| compound | space group | theory | remark | enthalpy of formation [eV atom⁻¹] |
|---|---|---|---|---|
| Sr4Cu2N | #139 | r2SCAN | - | -0.17 |
| Ba2PtSi | #160 | PBEsol | - | -0.70 |
| MoNb2TaC4 | #25 | PET-OMat-S (machine-learned potential) | - | -0.39 |
| PtAu2In | #119 | HSE06 | - | -0.27 |
| KTlS2 | P-6m2 | PBEsol | - | -0.60 |
| WPd4 | I4/mmm | HSE06 | - | -0.08 |
| Cu2PdZn4 | I4/mmm | r2SCAN+SOC | - | -0.17 |
| Ge3Sn2SeTe4 | #107 | PET-OMAD-S (machine-learned potential) | - | -0.16 |
| L1₁-ordered PtCu | - | BEEF-vdW | - | -0.16 |
| Ir5ZnAl4 | #123 | BEEF-vdW | - | -0.84 |
| K2MgGeSe3S | #8 | MS-B86bl | - | -0.99 |
| W3Fe | R-3m | revTPSS | doubtful: it includes the strain energy of another functional's geometry | 0.18 |
| LaMg6Al2 | #123 | SCAN | - | -0.16 |
| YScAu2Ge2 | #156 | SevenNet-l3i5 (machine-learned potential) | - | -0.78 |
| BaPO3 | R3m | r2SCAN | - | -2.45 |
| AsSI | P21/m | PBEsol+D3 | - | -0.47 |